MS-PBEl run on lanthanum titanium trioxide [P6₃/mmc] (remark: doubtful: it includes the strain energy of another functional's geometry) finished: ΔEf = -3.05 eV atom⁻¹
r2SCAN run on Mn₂Ni₂PdCu intermetallic [I4/mmm], ordered I4/mmm structure with 56% unlike-atom pairs finished: ΔEf = -0.22 eV atom⁻¹